At the r2SCAN-L level, ordered InAs0.4Sb0.6 (I-4m2, No. 119) (remark: doubtful: it includes the strain energy of another functional's geometry) shows a formation energy per atom of -0.25 eV/atom. According to LDA, CuZr2 (C2/m, No. 12) (at 2.5 GPa) has an electronic DOS in a window of about ±0.2 eV centered on the Fermi energy of 0.995 states/eV per atom. According to SOGGA, Na5PS (P4/mmm) has a bulk modulus B0 of 29 GPa. At the HSE06 level, Zn2Si (Fm-3m, No. 225) shows a lowest zone-centre optic mode frequency (negative when imaginary) of 137.7 1/cm.